- Cu2ScGaSe4 (space group #121): MS2 calculated band gap 0.98 eV
- SrCaMg4P2As2 (space group #8): rev-vdW-DF2 calculated band gap 1.35 eV
- Li2H4O2BrI (space group #25): HSE06 hybrid DFT calculated band gap 5.00 eV
- SrGaAlTe4 (space group P4/nbm): PBEsol+D3 calculated band gap 0.52 eV